With DD-PBE0 on HSE06 geometries, we obtain for the complex formed by zirconium at the hafnium position and lanthanum at the hafnium position (ZrHf–LaHf) in hafnium oxide (HfO<sub>2</sub>) [Pca2<sub>1</sub>, orthorhombic] (charge 0, spin 1/2, about C1 symmetry, nucleus: O with 1 O at 2.08 Å and 4 Hf at 2.19 to 2.32 Å, 2.08 Å from the atom with the most spin) (remark: a lower, rearranged state exists; the electron may be partly the host's own) an isotropic ¹⁷O hyperfine coupling a of -66.8 MHz, an axial ¹⁷O hyperfine coupling b (A∥ = a + 2b) of -64.3 MHz, a quadrupole coupling eQVzz/h of ¹⁷O of -6.25 MHz and a net spin on the atom (in its Voronoi cell) of 0.391 electrons. With r2SCAN on HSE06 geometries, we obtain for the complex formed by magnesium at the aluminum position and lanthanum at the aluminum position (MgAl–LaAl) in corundum (alumina) (charge 0, spin 1/2, about C1 symmetry, nucleus: O with 4 Al at 1.85 to 1.98 Å, 2.58 Å from the atom with the most spin) (remark: in a test radical the isotropic part was over 25% off the all-electron value) an isotropic ¹⁷O hyperfine coupling a of -3.97 MHz and an axial ¹⁷O hyperfine coupling b (A∥ = a + 2b) of -4.85 MHz. With DFT-HSE06, we obtain for La on Hf's site next to W on Hf's site in HfZrO4 [Pc] (polar orthorhombic phase, Hf and Zr in alternate (001) planes, charge -2, spin 3/2, about C1 symmetry, nucleus: O with 2 Zr at 2.06 to 2.19 Å, 1 W at 2.16 Å and 1 La at 2.47 Å, 2.16 Å from the atom with the most spin) an isotropic ¹⁷O hyperfine coupling a of -3.71 MHz, an axial ¹⁷O hyperfine coupling b (A∥ = a + 2b) of 1.46 MHz, a quadrupole coupling eQVzz/h of ¹⁷O of -1.38 MHz, a field-gradient asymmetry η of 0.44, a net spin on the atom (in its Voronoi cell) of 0.082 electrons and a net s spin on the atom (in its PAW sphere) of 0.001 electrons. Calculations on Ga on Zr's site next to Nb on Zr's site in monoclinic ZrO2 [P21/c] (charge -1, spin 1/2, about C1 symmetry, nucleus: O with 1 Nb at 2.13 Å and 3 Zr at 2.16 to 2.28 Å, 2.13 Å from the atom with the most spin) with r2SCAN on HSE06 geometries (remark: in a test radical the isotropic part was over 25% off the all-electron value) yield an isotropic ¹⁷O hyperfine coupling a of -1.36 MHz and an axial ¹⁷O hyperfine coupling b (A∥ = a + 2b) of -2.28 MHz. With DD-PBE0 on HSE06 geometries, we obtain for Fe on Ga's site next to S on O's site in β-Ga2O3 [C2/m] (charge 0, spin 5/2, on the O site with 3 Ga at a mean 1.91 Å and the Ga site with 6 O at a mean 2.00 Å, about C1 symmetry, nucleus: O with 3 Ga at 1.86 to 2.10 Å and 1 Fe at 2.15 Å, 2.15 Å from the atom with the most spin) an isotropic ¹⁷O hyperfine coupling a of -10.3 MHz, an axial ¹⁷O hyperfine coupling b (A∥ = a + 2b) of -2.54 MHz, a quadrupole coupling eQVzz/h of ¹⁷O of -2.27 MHz and a net spin on the atom (in its Voronoi cell) of 0.071 electrons. With DFT-HSE06, we obtain for the complex formed by the hydrogen interstitial and hafnium at the germanium position (H<sub>i</sub>–Hf<sub>Ge</sub>) in quartz-type germanium dioxide (charge 0, spin 1/2, about C1 symmetry, nucleus: O with 2 Ge at 1.73 to 1.76 Å, 1.76 Å from the atom with the most spin) (remark: this charge is never the stable one) an isotropic ¹⁷O hyperfine coupling a of -31.4 MHz, an axial ¹⁷O hyperfine coupling b (A∥ = a + 2b) of -9.12 MHz, a quadrupole coupling eQVzz/h of ¹⁷O of -7.50 MHz, a field-gradient asymmetry η of 0.58, a net spin on the atom (in its Voronoi cell) of 0.052 electrons and a net s spin on the atom (in its PAW sphere) of 0.004 electrons. With DFT-HSE06, we obtain for the complex formed by zirconium at the silicon position and carbon at the oxygen position (ZrSi–CO) in alpha-quartz silica (charge +1, spin 1/2, about C1 symmetry, nucleus: O with 1 C at 1.35 Å and 1 Si at 1.65 Å, 1.35 Å from the atom with the most spin) (remark: a lower, rearranged state exists) an isotropic ¹⁷O hyperfine coupling a of -15.6 MHz, an axial ¹⁷O hyperfine coupling b (A∥ = a + 2b) of -23.2 MHz, a quadrupole coupling eQVzz/h of ¹⁷O of -9.47 MHz, a field-gradient asymmetry η of 0.47, a net spin on the atom (in its Voronoi cell) of 0.127 electrons and a net s spin on the atom (in its PAW sphere) of 0.002 electrons.